DFT results

Task: estimate the GGA-PBEsol result for monoclinic P21/c ZrO2 with 3.12% cation-site Sr doping and 1.56% of O sites vacant for charge compensation (epitaxially strained to the (001) plane of the polar phase at +3% biaxial strain, in its own lowest-energy orientation, single Zr31SrO63 SQS) (remark: not checked against measurements).
Answer: calculated band gap (counting any defect levels) 3.7 eV